Calculated properties

Compound & Symmetry & System & Theory & Remark & Substitution energy [eV] \\
\hline
PtSn$_3$S$_5$Te$_3$ & Cm, monoclinic & In replacing Sn (site 1 of 3), 1 of 6 replaced & PET-OMAD-S (machine-learned potential) & doubtful: it includes the strain energy of another functional's geometry & 0.04 \\
Ca2MgO3 & P-3m1 & As substituting for O (next to 3 Ca and 3 Mg), 1 in 12 & r2SCAN+rVV10 & - & 8.27 \\
InScYN$_3$ & Pmmn, orthorhombic & Ge replacing In, 1 of 8 replaced & r2SCAN+rVV10 & - & 1.88 \\
B20 PtAl & P213 & Ge substituting for Al, 1 in 16 & r²SCAN & - & 1.68 \\
Co$_7$Ge$_3$Si & P3m1, trigonal & Ni replacing Co (next to 6 Co, 2 Ge and 3 Si), 1 of 21 replaced & r²SCAN & doubtful: the cells may differ in a second way, such as a distortion that only some of them made, so their differences needn't come from the stated change & -0.53 \\
TaTiN & P3m1, trigonal & O replacing N, 1 of 9 replaced & r2SCAN+D3(BJ)-ATM & - & -0.85 \\
Ru3CoAgAl5 & Cm & Ir substituting for Ru (next to 1 Ag, 7 Al, 2 Co and 4 Ru), 1 in 9 & r²SCAN & - & -0.34 \\
Sr2CuO3 & Immm & Br substituting for O (next to 1 Cu), 1 in 15 & GGA-PBEsol & - & 2.66 \\
cubic Laves phase Rh$_2$La & - & Au replacing Rh, 1 of 16 replaced & GGA-PBEsol & - & -0.15 \\
L12 Ni$_3$Ge & - & Ag replacing Ge, 1 of 8 replaced & r²SCAN & - & 2.40 \\
Hg$_2$Cd$_3$MgS$_6$ & Cm, monoclinic & Ga replacing Hg (site 1 of 2), 1 of 6 replaced & MACE-MPA-0 (machine-learned potential) & - & -1.09 \\
PbPdTh & F$\bar{4}$3m, cubic & Co replacing Pd, 1 of 8 replaced & GGA-PBEsol & - & 1.39 \\
V$_2$CaO$_5$ & P2$_1$/m, monoclinic & Hf replacing Ca, 1 of 4 replaced & r²SCAN & doubtful & 0.74 \\
TaTi$_2$Si$_6$ & C222, orthorhombic & Nb replacing Ta, 1 of 4 replaced & r2SCAN+SOC & doubtful: it includes the strain energy of another functional's geometry & -0.18 \\
MgPb2Se3 & P-3m1 & S substituting for Se (site 3 of 4), 1 in 18 & HSE & - & 0.04 \\
PtCa$_2$O$_4$ & Pbam, orthorhombic & F replacing O (next to 2 Pt), 1 of 16 replaced & HSE & - & -0.74 \\
In$_3$P$_2$Sb & P2$_1$, monoclinic & Sn replacing Sb, 1 of 4 replaced & SevenNet-0 (machine-learned potential) & - & 0.41 \\
Ga$_3$Zn$_3$Mg$_{10}$ & P$\bar{6}$2m, hexagonal & Sn replacing Mg (next to 3 Ga, 2 Mg and 3 Zn), 1 of 20 replaced & GGA-PBEsol & doubtful & 0.20 \\
Al$_6$Cu$_3$Ru & P3m1, trigonal & Fe replacing Al (site 3 of 6), 1 of 24 replaced & MACE-MPA-0 (machine-learned potential) & - & 1.47 \\
In$_5$AgTe$_8$ & P$\bar{4}$2m, tetragonal & Cl replacing Te (next to 3 In), 1 of 16 replaced & HSE & - & 0.28 \\
stannite-type SnHgCu$_2$S$_4$ & - & Au replacing Hg, 1 of 4 replaced & r²SCAN & - & 0.65 \\
β-AuTi$_3$ & Pm$\bar{3}$n, cubic & Mo replacing Ti, 1 of 24 replaced & HSE & - & 0.33 \\
MnRh2Ga & Fm-3m & Co substituting for Mn, 1 in 8 & MACE-MPA-0 (machine-learned potential) & - & 1.07 \\
L1₂-ordered AgPt$_3$ & - & Sc replacing Pt, 1 of 24 replaced & PET-OMAD-S (machine-learned potential) & - & -3.14 \\